Simulation summary

At the hybrid DFT (HSE06) level, an O vacancy with added NH near the interface of orthorhombic Hf$_{0.5}$Zr$_{0.5}$O$_{2}$(100) on amorphous SiO$_{2}$ (in o-Hf$_{0.5}$Zr$_{0.5}$O$_{2}$, 0.3 Å away from interface 1) (remark: one site in one model; a metastable level; the passivant doesn't stay bonded at the defect; the defect moves or rebonds away from this site; includes a wider rearrangement of the stack; its depth differs with its charge; this method missed its lab check) shows a transition level above valence band of orthorhombic Hf0.5Zr0.5O2 (+4/+3) of 1.99 eV.